According to r2SCAN, MnIrCo₄ (F-43m) has a formation energy from the elements of -0.08 eV per atom.

At the r2SCAN level, Rb₂CdZn₂O₄ (C2/m) shows a formation energy from the elements of -1.44 eV per atom.

At the PET-OMat-S (machine-learned potential) level, Ti₆AuAs₂ (P-62m) shows a formation energy from the elements of -0.59 eV per atom.

According to PBEsol, Ga3AlAs2Sb2 (Cmm2) has a formation energy from the elements of -0.20 eV per atom.

According to PBEsol, ordered SnS₀.₃₇₅Se₀.₁₂₅Te₀.₅ (R-3m) has a formation energy from the elements of -0.37 eV per atom.

At the HSE06 level, Au₂Sn (I4/mmm) (remark: doubtful: it includes the strain energy of another functional's geometry) shows a formation energy from the elements of -0.06 eV per atom.

At the SevenNet-l3i5 (machine-learned potential) level, BaZn₄Ge₂Si (P4/mmm) shows a formation energy from the elements of -0.22 eV per atom.

According to PBEsol, InAl₂P₂As (I-4m2) has a formation energy from the elements of -0.40 eV per atom.

According to r2SCAN, Ca3BN3 (P4/mmm) has a formation energy from the elements of -1.27 eV per atom.

At the r²SCAN+D3(BJ) level, LiNaMoO₄ (I-4) shows a formation energy from the elements of -2.21 eV per atom.

At the BEEF-vdW level, IrPtAl2 (Cmme) shows a formation energy from the elements of -0.84 eV per atom.

At the PET-OMat-S (machine-learned potential) level, LiTlRuH₆ (P312) shows a formation energy from the elements of 0.01 eV per atom.

At the r²SCAN+rVV10 level, Ti3WSSe7 (Pm) shows a formation energy from the elements of -1.03 eV per atom.

According to SOGGA, Zr₄Ta₄HgAu₃ (I4mm) has a formation energy from the elements of -0.28 eV per atom.

According to PBEsol, ScMn₂Si₂ (I4/mmm) has a formation energy from the elements of -0.62 eV per atom.

At the AM05 level, Cd4Mg3Se2Te5 (R3m) (remark: doubtful: it includes the strain energy of another functional's geometry) shows a formation energy from the elements of -0.64 eV per atom.